La9AlSn2 (P4/mmm) | HSE06 | density of states within about 0.4 eV of the Fermi level: 0.987 states/eV per atom
BaHgS4Sn (Ama2), K-on-Ba substitution (K(Ba)), 1/4 substitution | r²SCAN+SOC | substitution energy: 3.85 eV
BaNb2O12Pb3Ti2 (I4mm) | MACE-MPA-0 (machine-learned potential) | energy of formation: -2.48 eV/atom
Sr8BiSb3O2 (Amm2) | r2SCAN | density: 4.978 g/cm³ | mean distance to the nearest neighbour: 2.886 Å | lattice constant a: 7.055 Å | lattice constant b: 7.055 Å | lattice constant c: 17.52 Å | mean distance from Bi to its 9 nearest neighbours: 3.538 Å
FePSe (P2_1/c), Pb-on-P substitution (Pb(P)), 1/12 substitution | SOGGA (remark: doubtful: it includes the strain energy of another functional's geometry) | substitution energy: 2.76 eV
CaRhSb2 (P4/nmm), (1 0 0) surface, 8.6 Å thin film | vdW-DF3-opt1 | work function: 4.07 eV
Ca2Pd3Zn (R-3m), Zr-on-Ca substitution (Zr(Ca)), 1/8 substitution | r2SCAN | lattice constant a: 5.577 Å | lattice constant c: 12.32 Å | mean distance from the doped site to its 16 nearest neighbours: 3.158 Å | change in volume per atom: -1.081 %
CoPtSi2 (P2_1), (0 0 1) surface, 4.7 Å thin film | r2SCAN | calculated band gap: 0.00 eV
potassium uranate (I4/mmm), (0 0 1) surface, 6.6 Å thin film | HSE06 | ionization energy: 4.73 eV
CaMgP2Sr, (110) surface slab, about 8 Å thick, orientation given in the ordered crystal's axes, with barium in place of the outermost calcium | LDA | electron affinity: 1.96 eV
α-Y2Si2O7 (P-1), neutral O vacancy (site 2 of 14), 44-atom cell, from the pure elements | SevenNet-0 (machine-learned potential) | defect formation energy: 5.54 eV
AgCoLa2 (P2_1/m), (0 1 0) surface, 6.7 Å thin film | HSE06 | calculated band gap: 0.00 eV
FeMo3V4 (P4/mmm), neutral Fe on the Mo site (Fe(Mo)) (8-fold site), supercell of 32 atoms | PBEsol | density of states within about 0.4 eV of the Fermi level: 0.796 states/eV per atom | spin polarisation near the Fermi level: 13.80 % | largest spin moment on one atom: 1.168 μB
Ni3Pt5Si8Ge8 (I4/mmm) | SOGGA (remark: doubtful: it includes the strain energy of another functional's geometry) | energy of formation: -0.42 eV/atom
Fe3O4 (I41/amd) | HSE06 | largest spin moment on one atom: 4.148 μB; vs experiment: Fe3O4 (Fd-3m): ordered moment = 3.6 μB (single crystal, for Fe, 298 K, B (octahedral) site, possibly 1.2% Ti, room temperature uncertain)
CoRh4V4 (I4/mmm), Pd-on-Rh substitution (Pd(Rh)), 1/12 substitution | HSE06 | substitution energy: 0.68 eV